r²SCAN run on Y2Fe3Ni (space group R-3m) finished: unscreened plasma energy of the conduction electrons = 3.42 eV, minimum Drude plasma frequency over polarization directions = 3.29 eV, first (lowest) plasmon energy = 8.27 eV, −ε1/ε2 at 633 nm = 0.26, αs (opaque sample) = 40 %, visible light transmittance of a 10 nm film = 25 %
r²SCAN run on gadolinium ruthenium boride GdRuB2 (space group No. 62) finished: ρλ along the worst axis = 31.0 ×10⁻¹⁶ Ω m², degree of spin polarization of the current = -3 %